Computed values

1. β-zinc molybdate, uniaxial [001] strain of +3%: LC-ωPBE calculated minimum direct energy gap 9.143 eV, strain energy Es 5.784 meV/atom, uniaxial stress (tension positive) 5.647 GPa [measured: unstrained ZnMoO4 (wolframite, P2/c): band gap = 3.22 eV]
2. InB₄NAs₄ (R3m), (101̄0) biaxial strain, ε = -1.2%: PBE0 calculated minimum direct energy gap 1.729 eV, strain energy Es 4.494 meV/atom, mean in-plane stress σ∥ (positive = tensile) -4.355 GPa
3. CaAl2C2 (P-3m1): DFT-HSE06 calculated minimum direct energy gap 2.770 eV
4. Sc₃InN₄ (Cmmm), (001) biaxial strain, ε = +4.5%: DSH calculated minimum direct energy gap 1.774 eV
5. Ga₅AlP₄As₂ (P3m1), uniaxial [112̄0] strain of -2%: DFT-PBEsol calculated minimum direct energy gap 0.828 eV
6. Zn7S5Te2 (R3m): HSE03 calculated minimum direct energy gap 1.006 eV
7. MgCdSSe (P3m1): TPSSh calculated minimum direct energy gap 2.233 eV
8. TlBiSTe (R3m): DD-RSH-CAM calculated minimum direct energy gap 0.868 eV